DFT results

Crystal & Case & Method & Remark & ΔE_B(O 1s, initial state) with respect to the pristine-film O average [eV] & Initial-state O 1s core-level binding energy shift relative to the same atom in the defect-free structure [eV] \\
\hline
non-crystalline In–Ga–Zn oxide with [In]:[Ga]:[Zn] = 2:1:3 & O atom (bonded to 2 In and 1 Zn; 3.40 Å from the defect) at an O vacancy holding one H (charge -1; as H on metal; the missing O was bonded to 2 In and 2 Zn; nearest metals Zn at 1.8 Å, Zn at 1.9 Å, In at 2.4 Å, In at 3.1 Å and Zn at 3.5 Å) & DFT-r2SCAN & not checked against measurements; a learned potential made the glass; the structure isn't a minimum in HSE06; it may ionize in a larger cell; metals trap two of the electrons, and in HSE06 such forms are almost never as stable as charge +1; without the cell's charged background, about 0.2 eV higher per unit of positive charge; with the core hole its sign may differ & -0.49 & 0.05 \\